Compound	Space group	Method	Remark	E_f [eV atom⁻¹]
monoclinic Pb2Sn4Te3Se3	C2/m, monoclinic	DFT-r2SCAN	-	-0.40
tetragonal Ru4RhAl5	P4/m, tetragonal	DFT-HSE06	doubtful: it includes the strain energy of another functional's geometry	-0.96
trigonal Zr5VN6	P-3m1, trigonal	DFT-r2SCAN	not the ground state; doubtful	-1.77
SnIn2S2Te2	R3m	DFT-PBEsol	doubtful: it includes the strain energy of another functional's geometry	-0.33
monoclinic Ba3Ca3Se5S	Cm, monoclinic	DFT-PBEsol	-	-2.04
monoclinic Mg4PdAu3Al2	C2, monoclinic	DFT-PBEsol	-	-0.53
monoclinic CsKPdI2Cl2	P2/m, monoclinic	WC	doubtful: it includes the strain energy of another functional's geometry	-1.27
MgTiZnPt	F-43m	AM05	doubtful: it includes the strain energy of another functional's geometry	-0.55
triclinic Ag2CuSbO4	P1, triclinic	RPA@r²SCAN	doubtful: it includes the strain energy of another functional's geometry	-0.66
SrPtAgGe2	I-4m2	DFT-r2SCAN	-	-0.55
Mg2BN2Cl	C2/c	DFT-HSE06	-	-1.28
cubic HfZr3N	Pm-3m, cubic	DFT-PBEsol	-	-0.79